Compound  Symmetry  Case  Method  Remark  Result
β-ZrF4(100) with one additional formula unit of ZrF4  -  reaction Zr* + 4 F* + 3 SiCl4(g) → ZrFCl3(g) + 3 SiFCl3(g) at the added Zr atom (originally bonded to 6 F), 1.54 nm² cell  r2SCAN+rVV10  this method missed its lab check on which materials etch  overall reaction energy per removed atom 1.00 eV
(111) surface of diamond covered with hydrogen except at the reaction site  -  reaction C2H4(g) → C2H4* (addition to dangling bonds; one C atom bonds to each site) at two neighbouring top atoms (bare C and bare C), 0.88 nm² cell  rev-vdW-DF2//r2SCAN+rVV10  not checked against measurements; a structure isn't fully relaxed; its electronic state is in doubt  reaction energy from separated reactants to product -4.13 eV
water-solvated [VCl5(H2O)] complex  -  octahedral, singlet  B3LYP-D4/C-PCM with no outer waters  -  O–H distance for the bond involving the most positive hydrogen atom 0.973 Å; zero-point energy correction 83.3 kJ mol⁻¹; V coordination number 6
PtAl2  Fm-3m  interstitial Cl, another low site, Cl takes a site of Al and pushes that atom out, Cl next to 4 Pt and 4 Al, host Al displaced off the lattice sites, 0.41 Å from the nearest ideal Al site  r²SCAN  not checked against measurements; a lower, broken-up form of the interstitial isn't counted  ΔE without ZPE vs. the lowest-energy r2SCAN site (Cl next to 3 Pt and 4 Al, host Al off-lattice) 0.03 eV
amorphous In-Ga-Zn oxide (In:Ga:Zn = 5:1:6)  -  O vacancy (charge +1; the missing O was bonded to 2 In and 2 Zn; nearest metals In at 1.7 Å, In at 2.1 Å, Zn at 2.4 Å, Zn at 2.7 Å and Zn at 2.9 Å)  HSE06 on r2SCAN geometries  not checked against measurements; a learned potential made the glass; it may ionize in a larger cell; this form is never the stable one in HSE06  second-moment width √M_2 of the full In, Ga and H ESR hyperfine envelope 355.1 mT; rms width of the whole ESR spectrum from In, Ga and H hyperfine coupling with the dominant nucleus omitted 81.1 mT; effective fraction of the ~160-atom cell over which the spin is delocalised (participation ratio) 0.048
a shorted capacitor of wurtzite AlN (0001) between Ir(111) electrodes  -  8 cation planes thick, fcc Ir strained to fit the film, abrupt single-domain model  PBEsol with a finer k-mesh on r2SCAN+rVV10 geometries  the same calculation in HSE06 missed its lab check  electron Schottky barrier height with polarization pointing away from the interface 2.68 eV; Schottky barrier for electrons Φ_Bn (P toward the contact) 2.89 eV; p-type Schottky barrier with polarisation pointing away from the interface 1.55 eV; p-type SBH (polarization into the interface) 1.33 eV
electron-induced heterolytic cleavage NO2 → NO⁺ + O⁻ in the gas phase  -  -  B2GP-PLYP-D3(BJ)//ωB97X-D3(BJ)  not checked against measurements  thermochemical reaction threshold ΔE(0 K) 11.07 eV
the gas-phase reaction GeCl3(SMe) → GeCl3 + SMe  -  -  ωB97M(2)//PBE0-D3(BJ)  not checked against measurements  bond-breaking enthalpy at 298 K 304.2 kJ mol⁻¹
gas-phase dissociative electron attachment e⁻ + MoCl2(NCMe)2 → MoCl2(NCMe)⁻ + MeCN  -  NCMe: acetonitrile  r2SCAN-D4//ωB97X-D3(BJ)  not checked against measurements; a ground state's spin is unsure  thermochemical reaction threshold ΔE(0 K) -1.07 eV
single Co atom on free-standing monolayer 1H-MoSe2 with a V_MoSe3 vacancy complex (one Mo and three neighbouring Se, cut from the upper face)  -  -  HSE06+rVV10 on r2SCAN+rVV10 geometries  the same calculation in r2SCAN+rVV10 missed its lab check  E_ads at the most favorable site, referenced to the isolated atom, positive for binding 3.89 eV; energy at the most stable site relative to an adatom on the pristine sheet -2.77 eV
Co/Si-terminated CoSi(100) with adsorbed CH3C(CH3)NC(CH3)N  -  -  rev-vdW-DF2  -  total net Bader charge summed over the adsorbate atoms -1.10 e; ΔΦ_ads at an area of 1.17 nm² per adsorbate -0.78 eV; highest harmonic vibrational frequency of the adsorbate 3049 cm^-1
the reaction Al(N(CH3)2)(Cp)* → Al(Cp)* + N(CH3)2* on Al/Ir-terminated IrAl(110)  -  -  rev-vdW-DF2  this method puts whole depositions too far uphill  reaction energy relative to isolated adsorbed species, without coadsorbate interactions 0.45 eV